Al(CH3)3(ads) → Al(CH3)2(ads) + CH3(ads) on Ni(111) | harmonic transition-state theory on rev-vdW-DF2 (remark: this method missed its lab check on barriers; it probably has a faster way to split; no saddle, as the path falls straight to the products) | base-10 logarithm of the forward reaction rate constant in s⁻¹ at 200 °C: 12.9 | base-10 logarithm of the forward reaction rate constant in s⁻¹ at 300 °C: 12.8 | base-10 logarithm of the forward reaction rate constant in s⁻¹ at 400 °C: 12.6 | log10 of the reverse reaction rate per site in s⁻¹ at unit coverages and 300 °C: 8.9 | log10 of the reactive sticking coefficient at 300 °C: 0.0
HCOOH* → CHOH* + O* on Ru(0001) precovered with 9.8 CO/nm², 1.02 nm² cell | harmonic transition-state theory on RPBE//rev-vdW-DF2 | base-10 logarithm of the forward reaction rate constant in s⁻¹ at 200 °C: -7.9 | base-10 logarithm of the forward reaction rate constant in s⁻¹ at 300 °C: -4.5 | base-10 logarithm of the forward reaction rate constant in s⁻¹ at 400 °C: -2.1 | log10 of the reverse reaction rate per site in s⁻¹ at unit coverages and 300 °C: 0.9
formation of NH2NH* and HCl* from N2H4* and Cl* on the (001) facet of β-Mo2N terminated by both molybdenum and nitrogen | harmonic transition-state theory on r2SCAN+rVV10//rev-vdW-DF2 (remark: the same calculation in rev-vdW-DF2 missed its lab check on barriers; a lower minimum lies just before the saddle; no saddle, and the path may rise further) | log10 of the forward rate constant in s⁻¹ at 200 °C, per site at unit coverages: -1.6 | log10 of the forward rate constant in s⁻¹ at 300 °C, per site at unit coverages: 1.2 | log10 of the forward rate constant in s⁻¹ at 400 °C, per site at unit coverages: 3.1
reaction Ir(acac)(CO)2* → Ir(CH3C(O)CC(CH3)O)(CO)2* + H* on Ir(111) precovered with 7.4 O per nm², 1.61 nm² cell, acac: acetylacetonate | harmonic transition-state theory on optB88-vdW//rev-vdW-DF2 (remark: the same calculation in rev-vdW-DF2 missed its lab check on clean surfaces' barriers; may be too fast, as any rise to the separated fragments isn't counted) | base-10 logarithm of the forward reaction rate constant in s⁻¹ at 200 °C: -1.2 | base-10 logarithm of the forward reaction rate constant in s⁻¹ at 300 °C: 1.2 | base-10 logarithm of the forward reaction rate constant in s⁻¹ at 400 °C: 2.9 | log10 γ (reaction probability per gas-phase collision with the surface, no blocking by the layer, 300 °C): -5.3
surface reaction N2H4(ads) + Br(ads) → NH2NH(ads) + HBr(ads) on Mo(111) | harmonic transition-state theory on rev-vdW-DF2 (remark: this method missed its lab check on barriers) | log10 of the forward rate constant in s⁻¹ at 200 °C, per site at unit coverages: -1.7 | log10 of the forward rate constant in s⁻¹ at 300 °C, per site at unit coverages: 0.9 | log10 of the forward rate constant in s⁻¹ at 400 °C, per site at unit coverages: 2.8 | log10 of the reverse reaction rate per site in s⁻¹ at unit coverages and 300 °C: 11.2
SiHF3* -> SiHF2* + F* on RhSi(011) with the MnP structure, Si-terminated, in the b < a < c setting | harmonic transition-state theory on RPBE//rev-vdW-DF2 (remark: only an estimate, as no saddle converged; the reactant is unbound in this method, so this means little) | base-10 logarithm of the forward reaction rate constant in s⁻¹ at 200 °C: 9.8 | base-10 logarithm of the forward reaction rate constant in s⁻¹ at 300 °C: 10.1 | base-10 logarithm of the forward reaction rate constant in s⁻¹ at 400 °C: 10.2
reaction CO* → C* + O* on Si-terminated tetragonal WSi2(112) | harmonic transition-state theory on optB88-vdW//rev-vdW-DF2 (remark: the same calculation in rev-vdW-DF2 missed its lab check on barriers; the surface itself rearranges) | base-10 logarithm of the forward reaction rate constant in s⁻¹ at 200 °C: 3.4 | base-10 logarithm of the forward reaction rate constant in s⁻¹ at 300 °C: 4.9 | base-10 logarithm of the forward reaction rate constant in s⁻¹ at 400 °C: 5.9 | log10 of the reverse reaction rate per site in s⁻¹ at unit coverages and 300 °C: -1.1 | log10 of the reactive sticking coefficient at 300 °C: -4.4
the reaction TaI* + H* → Ta* + HI* on N-terminated ε-TaN(10-11) | harmonic transition-state theory on optB88-vdW//rev-vdW-DF2 (remark: the same calculation in rev-vdW-DF2 missed its lab check on barriers; no saddle, and the path may rise further) | log10 of the forward rate constant in s⁻¹ at 200 °C, per site at unit coverages: -22.6 | log10 of the forward rate constant in s⁻¹ at 300 °C, per site at unit coverages: -16.2 | log10 of the forward rate constant in s⁻¹ at 400 °C, per site at unit coverages: -11.6 | log10 of the reverse reaction rate per site in s⁻¹ at unit coverages and 300 °C: 7.6
SiBr2(ads) → SiBr(ads) + Br(ads) on hexagonal MoSi2(10-11) (Si termination) | harmonic transition-state theory on rev-vdW-DF2 (remark: this method missed its lab check on barriers) | base-10 logarithm of the forward reaction rate constant in s⁻¹ at 200 °C: 11.0 | base-10 logarithm of the forward reaction rate constant in s⁻¹ at 300 °C: 11.2 | base-10 logarithm of the forward reaction rate constant in s⁻¹ at 400 °C: 11.4 | log10 of the reactive sticking coefficient at 300 °C: 0.0
CH3* + SiBr2* formation from SiBr2CH3* on the (210) plane of TiSi with a terminating Si layer (unit cell edges b < c < a) | harmonic transition-state theory on optB88-vdW//rev-vdW-DF2 (remark: the same calculation in rev-vdW-DF2 missed its lab check on barriers) | base-10 logarithm of the forward reaction rate constant in s⁻¹ at 200 °C: -1.5 | base-10 logarithm of the forward reaction rate constant in s⁻¹ at 300 °C: 1.0 | base-10 logarithm of the forward reaction rate constant in s⁻¹ at 400 °C: 2.8 | log10 of the reverse reaction rate per site in s⁻¹ at unit coverages and 300 °C: 7.3
surface reaction Pt(CH2CHCH2)(ads) + H(ads) → Pt(ads) + CH3CHCH2(ads) on Si-terminated PtSi(011) (b < a < c setting) | harmonic transition-state theory on rev-vdW-DF2 (remark: this method missed its lab check on barriers; the saddle is mainly another motion than the bond's breaking) | log10 of the forward rate constant in s⁻¹ at 200 °C, per site at unit coverages: -3.5 | log10 of the forward rate constant in s⁻¹ at 300 °C, per site at unit coverages: -0.5 | log10 of the forward rate constant in s⁻¹ at 400 °C, per site at unit coverages: 1.5 | log10 of the reverse reaction rate per site in s⁻¹ at unit coverages and 300 °C: 3.8
the reaction Rh(CH2CHCH2)2* + O* → Rh(CH2CHCH2)(CH2CHCH)* + OH* on Rh(211) | harmonic transition-state theory on rev-vdW-DF2 (remark: this method missed its lab check on barriers) | log10 of the forward rate constant in s⁻¹ at 200 °C, per site at unit coverages: 0.1 | log10 of the forward rate constant in s⁻¹ at 300 °C, per site at unit coverages: 2.5 | log10 of the forward rate constant in s⁻¹ at 400 °C, per site at unit coverages: 4.2 | log10 of the reverse reaction rate per site in s⁻¹ at unit coverages and 300 °C: -1.4
dissociation of adsorbed Cu(CH3NC(CH3)NCH2) into adsorbed Cu and adsorbed CH3NC(CH3)NCH2 on Al-terminated θ-CuAl2(001) | harmonic transition-state theory on r2SCAN+rVV10//rev-vdW-DF2 (remark: the same calculation in rev-vdW-DF2 missed its lab check on barriers; no saddle, as the path falls straight to the products) | base-10 logarithm of the forward reaction rate constant in s⁻¹ at 200 °C: 9.9 | base-10 logarithm of the forward reaction rate constant in s⁻¹ at 300 °C: 10.3 | base-10 logarithm of the forward reaction rate constant in s⁻¹ at 400 °C: 10.5
the reaction AlH3(N(CH3)3)* → AlH2(N(CH3)3)* + H* on Al/Ni-terminated NiAl(110) precovered with 22.4 Ni per nm², 0.94 nm² cell | harmonic transition-state theory on r2SCAN+rVV10//rev-vdW-DF2 (remark: the same calculation in rev-vdW-DF2 missed its lab check on clean surfaces' barriers; a bond is so stretched that an adsorbate may be little more than its pieces; may include the slab's own magnetism; an adsorbed state may be short-lived; it may split as it lands; may be too fast, as any rise to the separated fragments isn't counted) | base-10 logarithm of the forward reaction rate constant in s⁻¹ at 200 °C: 12.8 | base-10 logarithm of the forward reaction rate constant in s⁻¹ at 300 °C: 12.9 | base-10 logarithm of the forward reaction rate constant in s⁻¹ at 400 °C: 12.9
the reaction Al(CH3CH(CH2)CH3)2Cl* → Al(CH3CH(CH2)CH3)2* + Cl* on Al-terminated RuAl(100) | harmonic transition-state theory on RPBE//rev-vdW-DF2 | base-10 logarithm of the forward reaction rate constant in s⁻¹ at 200 °C: 9.1 | base-10 logarithm of the forward reaction rate constant in s⁻¹ at 300 °C: 9.8 | base-10 logarithm of the forward reaction rate constant in s⁻¹ at 400 °C: 10.3 | log10 of the reverse reaction rate per site in s⁻¹ at unit coverages and 300 °C: 11.2 | log10 of the reactive sticking coefficient at 300 °C: -5.5
the reaction Ti(NH3)Cl3* → Ti(NH2)Cl3* + H* on N/Ti-terminated TiN(100) | harmonic transition-state theory on rev-vdW-DF2 (remark: this method missed its lab check on barriers) | base-10 logarithm of the forward reaction rate constant in s⁻¹ at 200 °C: 8.3 | base-10 logarithm of the forward reaction rate constant in s⁻¹ at 300 °C: 8.9 | base-10 logarithm of the forward reaction rate constant in s⁻¹ at 400 °C: 9.4 | log10 of the reverse reaction rate per site in s⁻¹ at unit coverages and 300 °C: 3.3